Simulation summary

Q: What does DFT-HSE06 give for fluorine substituting for oxygen in amorphous indium gallium oxide with In:Ga = 2:1 (4-fold O site, pre-defect In–O distances 2.08/2.14/2.15/2.40 Å) (remark: a learned potential made the glass; not checked against measurements; one site in one model)?
A: The (+/−) defect level below the bottom of the conduction band is -1.51 eV.

Q: What does DFT-r2SCAN give for substitutional Cl at the O site in a-InGaZnO with In:Ga:Zn = 2:1:2 (O site originally coordinated by Zn (1.98 Å) and two In (2.08 and 2.09 Å)) (remark: a learned potential made the glass; not checked against measurements; one site in one model; in a larger cell the conduction band may take its electrons; the ion has left its site, so it's more like an interstitial near a neutral vacancy)?
A: The (+/−) defect level below the bottom of the conduction band is -0.63 eV.

Task: estimate the DFT-r2SCAN result for a single N-for-O substitution in a low-density model of amorphous InGaZnO4 at 5.24 g/cm³ (O site, first coordination shell in the undefected structure: 2 Zn (1.86, 1.89 Å) + 1 In (2.05 Å)) (remark: a learned potential made the glass; not checked against measurements, and a related check on crystals missed; the RPA puts such levels lower in energy; one site in one model).
Answer: (+/−) defect level below the bottom of the conduction band 0.93 eV

Q: What does DFT-HSE06 give for substitutional F at the O site in amorphous Ga2O3 (3-fold O site, pre-defect bonds to Ga of 1.81/1.89/1.90 Å) (remark: a learned potential made the glass; not checked against measurements; one site in one model; the ion has left its site, so it's more like an interstitial near a neutral vacancy)?
A: The (+/−) defect level below the bottom of the conduction band is 0.21 eV.

Q: What does DFT-HSE06 give for O interstitial in 1:1:2 (In:Ga:Zn) amorphous In-Ga-Zn oxide (at a site where it rests at charge 0 as a peroxide ion, with O bonded to Ga at 1.90 Å, In at 2.47 Å, and O bonded to Ga at 1.89 Å, Zn at 2.03 Å) (remark: a learned potential made the glass; not checked against measurements, and a related check on crystals missed; a single hole may be bound too weakly; one site in one model; a lower form of another sort isn't counted)?
A: The (0/−) defect level below the bottom of the conduction band is -0.10 eV and the (0/−) defect level above the top of the valence band is 2.66 eV.

Task: estimate the DD-PBE0 result for O-vacancy defect in an a-In-Ga-O film composition of In:Ga = 1:2 (atomic) (N = 180 atoms, sample 4) (remark: a learned potential made the glass; not checked against measurements; corrected for the glass's own relaxation).
Answer: energy of the conduction band minimum relative to the (+2/0) transition level, between each charge state's most favourable site 0.27 eV

Q: What does DFT-r2SCAN give for F on O's site in amorphous In-Ga-Zn oxide (In:Ga:Zn = 1:1:4) (mean over sites) (remark: a learned potential made the glass; not checked against measurements; some of its traps are shallow in r2SCAN, and may ionise in a larger cell)?
A: The (+/−) defect level below the bottom of the conduction band is -0.93 eV.

Q: What does DFT-r2SCAN give for N on O's site in amorphous Ga-Zn oxide (Ga:Zn = 1:5) (at an O site originally bonded to Zn at 1.82 Å, Zn at 2.05 Å, Zn at 2.12 Å, Zn at 2.18 Å) (remark: a learned potential made the glass; not checked against measurements, and a related check on crystals missed; the RPA puts such levels lower in energy; one site in one model)?
A: The (+/−) defect level below the bottom of the conduction band is 1.04 eV.

Q: What does HISS give for a-In2O3:O_i (peroxo species when q = 0, r(O–In) = 2.21, 2.45, 2.57 Å and, for the partner atom, r(O′–In) = 2.18, 2.23 Å) (remark: a learned potential made the glass; not checked against measurements, and a related check on crystals missed; a single hole may be bound too weakly; one site in one model; a lower form of another sort isn't counted)?
A: The (0/−) defect level below the bottom of the conduction band is 0.09 eV, the (−/2−) defect level below the bottom of the conduction band is 1.48 eV, the (0/−) defect level above the top of the valence band is 2.84 eV and the (−/2−) defect level above the top of the valence band is 1.46 eV.

Q: What does DD-PBE0 give for a peroxo species hosting self-trapped holes (charge state +2) in amorphous In-Ga-Zn-O (cation composition 1:3:6) (in the few-Å vicinity of a VBM O atom, initially threefold coordinated by Zn (1.83, 1.84, 1.89 Å)) (remark: a learned potential made the glass; not checked against measurements, and a related check on crystals missed; one site in one model)?
A: The (2+/0) defect level below the bottom of the conduction band is 2.73 eV and the (2+/0) defect level above the top of the valence band is 1.07 eV.

Q: What does HSE06 (relaxed in HSE06) give for interstitial hydrogen in amorphous gallium zinc oxide (Ga:Zn = 2:1) (N = 168 atoms, sample 8) (remark: a learned potential made the glass; not checked against measurements; the RPA puts such levels lower in energy)?
A: The (+1/-1) transition level below the conduction band minimum (most stable site for each charge state, hydride only for charge -1) is -0.07 eV and the energy of the conduction band minimum relative to the (+1/-1) transition level, between each charge state's most favourable site is -0.01 eV.

Task: estimate the DFT-HSE06 result for Cl on O's site in amorphous Ga-Zn oxide (Ga:Zn = 1:2) (at an O site originally bonded to Ga at 1.85 Å, Zn at 1.97 Å, Zn at 2.02 Å, Zn at 2.12 Å) (remark: a learned potential made the glass; not checked against measurements; one site in one model; the ion has left its site, so it's more like an interstitial near a neutral vacancy).
Answer: (+/−) defect level below the bottom of the conduction band -0.01 eV

Task: estimate the HSE06 (relaxed in HSE06) result for interstitial O in amorphous In-Ga-Zn oxide (In:Ga:Zn = 3:2:1) (at a site where it rests at charge 0 as a peroxide ion, with O bonded to Ga at 1.97 Å, Ga at 2.02 Å, Zn at 2.15 Å, and O bonded to In at 2.18 Å, Zn at 2.24 Å) (remark: a learned potential made the glass; not checked against measurements, and a related check on crystals missed; one site in one model).
Answer: (0/−) defect level below the bottom of the conduction band 0.54 eV, (−/2−) defect level below the bottom of the conduction band 0.92 eV, (0/2−) defect level above the top of the valence band 1.76 eV, (0/−) defect level above the top of the valence band 1.95 eV and (−/2−) defect level above the top of the valence band 1.57 eV

Task: estimate the DD-PBE0 result for substitutional N at the O site in a-InGaZnO with In:Ga:Zn = 2:3:1 (host O site with Ga/Zn/Zn/In neighbours originally at 1.91/1.95/1.98/2.20 Å) (remark: a learned potential made the glass; not checked against measurements, and a related check on crystals missed; one site in one model; includes a lasting rearrangement of the glass).
Answer: (+/−) defect level below the bottom of the conduction band 1.56 eV and (+/−) defect level above the top of the valence band 2.19 eV

Task: estimate the HSE06 (relaxed in HSE06) result for O-vacancy defect in an a-In-Zn-O film composition of In:Zn = 1:2 (atomic) (averaged across sites) (remark: a learned potential made the glass; not checked against measurements; the RPA puts such levels lower in energy; leaves out sites that trap nothing, so probably too deep for the whole film; some of its traps are shallow in r2SCAN, and may ionise in a larger cell).
Answer: (2+/0) defect level below the bottom of the conduction band -0.22 eV and +2/0 thermodynamic charge-state transition level below the conduction band minimum, one site for both charges -0.07 eV

Q: What does DD-PBE0 give for O interstitial in 4:1:1 (In:Ga:Zn) amorphous In-Ga-Zn oxide (at the position where it settles into a peroxide moiety at charge 0, one O bridging In atoms at 2.10 and 2.37 Å, the other bridging In atoms at 2.23 and 2.28 Å) (remark: a learned potential made the glass; not checked against measurements, and a related check on crystals missed; one site in one model)?
A: The (0/2−) defect level below the bottom of the conduction band is 1.26 eV and the (0/2−) defect level above the top of the valence band is 1.80 eV.